compound; space group; case; theory; unit-cell edge length a [Å]; c [Å]; crystal density [g/cm3]; ⟨dNN⟩ [Å]; minimum first-shell distance around Ca [Å]; longest Ca bond length in the first coordination shell [Å]
tetragonal Sr2Ca2Ru4SiGe3; I4mm; (001)-plane biaxial strain: +1.6%; r²SCAN; 6.228; 13.65; 5.683; 2.649; 2.983; 3.596